First-principles data

Compound & Space group & Method & Shear modulus G [GPa] & Young's modulus (Y) [GPa] & ν & Crystal density [g/cc] & Bulk modulus (K) [GPa] & Universal anisotropic index \\
\hline
Zr2PdGa8 & No. 123 & r²SCAN & 41.1 & 109 & 0.33 & 7.45 & 106 & 0.10 \\